DFT results

crystal  system  theory  remark  result
intermediate in the gas-phase ligand metathesis Rh(CH2CHCH2)(CO)2 + AlH3 → RhH(CO)2 + AlH2(CH2CHCH2)  singlet, with both the old and the new bonds  ωB97X-D3(BJ)  -  Al–C separation for the bond created by the reaction 2.03 Å; Al–C Mayer BO (bond made in the reaction) 0.89
wurtzite GaN with Sc on 37.5% of the cation sites  stress-free, one quasi-random Ga30Sc18N48 cell, single domain  PBEsol  not checked against measurements  stiffness tensor element c11 267 GPa; stiffness tensor element c12 136 GPa; stiffness tensor element c13 123 GPa; stiffness tensor element c33 206 GPa; stiffness tensor element c44 71 GPa
Ru(0001)-(2×2) with 0.25 ML of O in hcp sites  C atom (in C4H10Ga; bonded to 2 H, C and Ga; one of 2 alike) of reacted GaEt3 (split into C4H10Ga (on Ru) and C2H5 (on Ru)), coverage 0.99 per nm²  PBEsol ΔSCF on r2SCAN+rVV10 geometries  its lab check passed, but had no case like this; other products may be lower  C 1s core-level binding energy (CLBE, Fermi-level reference, aligned to one measured peak) 283.39 eV
gas-phase dissociation Hf(MeCp)2⁺ → Hf(MeCp)⁺ + MeCp  -  ωB97M-V//ωB97X-D3(BJ)  not checked against measurements; a ground state's spin is unsure; spin-contaminated  ΔE of dissociation at 0 K 5.26 eV